| Compound | Space group | System | Theory | Remark | Result |
|---|---|---|---|---|---|
| (110) Pt₂Ni₈Ga surface | C2/m, No. 12 | 10.4 Å thin film | DFT-r2SCAN | - | mean density of states in a window of roughly ±0.2 eV centred on EF 0.980 states/eV per atom; electron spin polarization in an energy window around EF -58.48 %; maximum spin magnetic moment on a single atom 0.861 μB |
| SrMg₂Sn₂ | P4/nmm, No. 129 | - | DFT-HSE06 | - | mean density of states in a window of roughly ±0.2 eV centred on EF 0.140 states/eV per atom |
| Nb₄B₂SnAs | P-6m2, No. 187 | - | TM | - | mean density of states in a window of roughly ±0.2 eV centred on EF 0.398 states/eV per atom |
| Y2PtAg | P4/mmm | (110) surface, 7.4 Å film | DFT-r2SCAN | doubtful | mean density of states in a window of roughly ±0.2 eV centred on EF 0.686 states/eV per atom |